## AlN(10-10), with one NH2 on each top Al and one H on each top N, reaction N-H* + TiCl4 → N-TiCl3* + HCl (first ligand exchange), 0.93 nm² cell
r2SCAN+rVV10 results
remark: other bonds change too
zero-point correction to the activation barrier (from the adsorbed state): -0.10 eV
zero-point correction to the transition-state energy (relative to the separated reactants): -0.06 eV
zero-point correction to the reaction energy (from the separated reactants to the separated products): -0.10 eV

## amorphous HfO2 film surface with an areal OH density of 6.7/nm², reaction O-[C3H9Si]* + HfCp2Cl2 → O-Hf(C5H5)2Cl* + [C3H9Si]Cl (HfCp2Cl2 = dichlorobis(cyclopentadienyl)hafnium) at a full inhibitor layer of (dimethylamino)trimethylsilane (bound by SiMe3(NMe2) + H* → SiC3H9* + C2H7N; 2.5 per nm²), slab cell with a surface area of 1.19 nm²
HSE06-D3(BJ)//r2SCAN+rVV10 results
remark: not checked against measurements; one patch of a glass that a learned potential made
reaction energy (from the separated reactants to the separated products): 0.12 eV

## gas-phase dissociation RhCp(C4H6)⁺ → Rh(C4H6) + Cp⁺, ligand: butadiene
ωB97M-V//ωB97X-D3(BJ) results
remark: not checked against measurements
dissociation energy at 0 K: 5.80 eV

## regular C-C bond with added F near the interface of SiO2 on the polar faces of 4H-SiC (model 4), 1.1 Å from the SiO2/4H-SiC(0001) Si-face interface (interface 1), on the 4H-SiC side
r²SCAN results
remark: one site in one model; the passivant doesn't stay bonded at the defect; the defect moves or rebonds away from this site; the same calculation in HSE06 missed its lab check
transition level above valence band of 4H-SiC (+1/-1): 0.76 eV

## the gas-phase dissociative ionization e⁻ + GaH2(NHMe) → GaH2⁺ + NHMe + 2 e⁻
ωB97M-V//ωB97X-D3(BJ) results
remark: not checked against measurements
thermochemical threshold energy at 0 K: 10.61 eV

## In-Ga-Zn oxide (amorphous, 5:1:6 metal atomic ratio), O atom (bonded to 1 Ga and 3 Zn; 3.40 Å from the defect) at interstitial H (charge -1; as H on metal; nearest metals Zn at 1.6 Å, In at 2.0 Å, Zn at 3.0 Å, Ga at 3.1 Å and Zn at 3.2 Å)
HSE06 on r2SCAN geometries results
remark: such values missed their lab check; a learned potential made the glass; usually not the lowest form at this charge
quadrupole coupling C_Q of ¹⁷O: 4.20 MHz

## Si(100)-(2×1), with one H on each dimer atom, bis(ethylbenzene)molybdenum adsorbed, 1.18 nm² cell
r2SCAN+rVV10 results
remark: an electron probably moves on adsorption; crowded by its periodic images
shortest distance from the molecule's H to the surface's H: 2.24 Å

## In2O3 (amorphous), O atom (bonded to 3 In; 2.83 Å from the defect) (the lower in coupling of 2 such) at interstitial H (charge +1; as a hydroxyl; nearest metals In at 2.7 Å, In at 2.8 Å, In at 3.1 Å, In at 3.2 Å and In at 3.2 Å)
LAK on r2SCAN geometries results
remark: such values missed their lab check; a learned potential made the glass; includes a lasting rearrangement of the glass; the sign means little, as η is near 1
quadrupole coupling C_Q of ¹⁷O: 4.91 MHz

## am-InGaZnO4 with a surface OH concentration of 6.9 per nm², Ta atom (bonded to 5 N, and to O of the surface) of intact adsorbed Ta(NMe2)5, adsorption density 0.86 nm⁻²
r2SCAN on r2SCAN+rVV10 geometries results
remark: one small patch, and a learned potential made the glass; the surface is metastable, as it has a lower form; at best metastable, as a reacted form is lower
Bader charge of Ta (ground state): 2.66 e
Bader charge of Ta (with the core hole, counting its charge): 2.37 e
adsorbate's gain of Bader electrons with the core hole (which overstates the charge transfer): 0.19

## In-Ga-Zn oxide (amorphous, 5:1:3 metal atomic ratio), O atom (bonded to 2 In and 2 Zn; 3.68 Å from the defect) at interstitial H (charge +1; as a hydroxyl; nearest metals Zn at 2.4 Å, In at 2.6 Å, Ga at 2.6 Å, In at 2.8 Å and In at 3.1 Å)
r²SCAN results
remark: such values missed their lab check; a learned potential made the glass; the sign means little, as η is near 1
quadrupole coupling C_Q of ¹⁷O: 1.74 MHz
field-gradient asymmetry η: 0.99

## amorphous SiO2 film surface with an areal OH density of 4.1/nm², reaction O-H* + MoCl5 → O-MoCl4* + HCl at a full inhibitor layer of butanoic acid (bound by nPrCOOH + OH* → C4H7O2* + H2O; 3.4 per nm²), surface cell area 1.45 nm², p = 10 Pa
transition-state theory on rev-vdW-DF2//r2SCAN+rVV10 results
remark: not checked against measurements; an unconfirmed saddle; one patch of a glass that a learned potential made; the separated products may be too high; the slab has a lower form; with estimated vibrations
log10 of the net rate per site in s⁻¹, ignoring competing reactions (250 °C): -17.2
log10 of the net rate per site in s⁻¹, ignoring competing reactions (400 °C): -13.5
log10 of the net rate per site in s⁻¹, ignoring competing reactions (550 °C): -11.1

## beta-gallia, pair made of nitrogen substituting for oxygen and interstitial hydrogen (N_O–H_i), +1 charge state, spin-1/2, at the O site with 3 Ga neighbors at an average distance of 1.87 Å, near-C1 symmetry
HSE06 results
remark: this charge is never the stable one
net spin on all the Ga atoms: -0.01 electrons
net spin on all the H atoms: 0.00 electrons
net spin on all the N atoms: 0.89 electrons
net spin on all the O atoms: 0.13 electrons

## isolated Na adatom on an unsupported InSe monolayer
rev-vdW-DF2 results
remark: a shallow level, mostly set by the cell's size; depends on the cell's size; such values missed their lab check
transition level above valence band (+1/0): 1.12 eV
transition level below conduction band (+1/0): 0.35 eV
transition level relative to the vacuum level (+1/0): -5.04 eV

## the aqueous cleavage of the In-O bond of In(OH)2(H2O)-OSn(OH)3 (a cluster model of an oxide of In, Ga, Zn or Sn, such as IGZO or ITO) by water, 3 further explicit waters, in pure water, hydrolysis
ωB97M-V/C-PCM//B3LYP-D4 results
remark: this method missed its lab check; the change with temperature is unreliable; the metal has fewer neighbors than in many solids, so may react far more easily than its film; the metal may hold too few waters; ωB97M-V's barriers on metals are below measured ones; forms with a further bridge, which can be much lower, were left out
log10 of the Eyring rate per bond in s⁻¹ (80 °C, in pure water): 5.4
log10 of the Eyring rate per bond in s⁻¹ (160 °C, in pure water): 6.6

## H2 adsorbed on Ru(0001) precovered with 7.9 O per nm², 1.02 nm² cell
optB88-vdW//rev-vdW-DF2 results
remark: the same calculation in rev-vdW-DF2 missed its lab check on clean surfaces; it may split as it lands
change in adsorption energy from the clean surface (positive if weaker): 0.18 eV

## Al-doped rutile TiO2 with 2 Al replacing Ti and 1 O vacancy per 8 formula units, lowest-energy arrangement considered, (110) film with in-plane lattice parameters fixed to those of SnO2, SG P1
HSE06 on r2SCAN+rVV10 geometries results
remark: not checked against measurements
computed band gap: 3.94 eV

## a free-standing (111) film of 3 cation layers cut from polar orthorhombic (Pca21) Hf0.5Zr0.5O2, polar axis c, Hf and Zr in alternate planes, with 1 × (F⁻ added on the positive face and O replaced by F on the negative face) per 45 Å² cell
HSE06 on r2SCAN+rVV10 geometries results
remark: not checked against measurements
surface energy (mean of both faces, relative to the crystal and free HF and H2O at 0 K): 0.76 J/m2
energy relative to the bulk monoclinic (P21/c) phase and free HF and H2O at 0 K: 426.2 meV per cation
energy of the crystal that it was cut from relative to the bulk monoclinic (P21/c) phase: 66.5 meV per cation
energy change from the bare film (per pair of charges put on the faces, taking up HF and giving off H2O, negative if favorable): -2.675 eV
vacuum level at the polarization's positive face minus that at its negative face: 0.43 eV
change in ionisation energy from the bare film (from the bulk band edge, mean of both faces): 0.13 eV

## corundum (aluminium oxide), pair made of carbon substituting for oxygen and nitrogen substituting for oxygen (C_O–N_O), charge +2, spin 1/2, about C1 symmetry, nucleus: Al with 4 O at 1.78 to 2.06 Å, 1 N at 1.97 Å and 1 C at 2.14 Å, 2.14 Å from the atom with the most spin
r2SCAN on HSE06 geometries results
quadrupole coupling eQVzz/h of ²⁷Al: -7.27 MHz
net spin on the atom (in its Voronoi cell): 0.036 electrons

## H_i defect in amorphous In-Ga-Zn oxide, cation ratio In:Ga:Zn = 3:1:2, charge -1, hydroxyl configuration, O coordinated to Ga at 1.89 Å and In at 2.13 Å, second-nearest O to H at 3.05 Å
r²SCAN results
remark: a learned potential made the glass; this method's wavenumbers just missed their lab check
harmonic O-H stretch wavenumber: 3473 cm-1
O-H bond length: 0.977 Å
Bader charge of H: 0.56 e

## polar Pca2₁ HfO2 with anion-site N at 6.25% and charge-compensating O vacancies at 3.12% of the O sites, stress: 0, cell: Hf32O58N4, polarization switching: homogeneous, path: via tetragonal
HSE06 on r2SCAN+rVV10 geometries results
remark: the tetragonal structure is distorted
computed band gap (at the transition state): 4.97 eV

## F_i defect in amorphous In-Ga-Zn oxide, cation ratio In:Ga:Zn = 1:2:1, electron chemical potential at the CBM, ½F2 as the reservoir
DD-PBE0 results
remark: a learned potential made the glass; not checked against measurements
standard deviation over sites of the formation energy (charge -1): 0.20 eV

## C1 (fluorite) CoSi2(111) with Si termination and F coverage of 8.2 × 10¹⁴ atoms cm⁻² (randomly deposited, annealed), 2-sample average, termination cut with the top plane 0.77 Å above the next (Co) plane, 147 Å² surface supercell
LAK + Boltzmann transport results
remark: the same calculation in r2SCAN missed its lab check on pure metals
diffuseness 1 - p of electron scattering (share of drift momentum lost, 0 if specular): 0.613
added resistivity times thickness per surface of a thick film: 11.68 μΩ cm nm

## Ru2Al3 (I4/mmm), Al vacancy
RPBE results
remark: the same calculation in r2SCAN missed its lab check on diffusion in compounds; uses lower magnetic states in which it wasn't relaxed
migration barrier (in the basal plane): 0.78 eV
activation energy of diffusion, formation plus migration (in the basal plane, stoichiometric crystal at 300 °C): 2.79 eV

## a-In-Ga-O (cation ratio In:Ga = 3:1), O atom (bonded to 2 In and 2 Ga; to 1 In and 2 Ga without the defect; 2.84 Å from the defect) at an O vacancy (charge 0; the missing O was bonded to 3 In and 1 Ga; nearest metals Ga at 1.5 Å, In at 1.8 Å, In at 2.4 Å, In at 3.3 Å and Ga at 3.3 Å)
LAK on r2SCAN geometries results
remark: such values missed their lab check; a learned potential made the glass
quadrupole coupling C_Q of ¹⁷O: 3.39 MHz